{"compound": "Pb-doped Σ9 (221)[1-10] symmetric tilt grain boundary of fcc Au", "system": "1 solute atom per 0.77 nm²", "method": "PBEsol", "remark": "the same calculation in r2SCAN missed its lab check", "segregation energy from a substitutional site in bulk Au (negative if bound) (most stable site) [eV]": -0.61}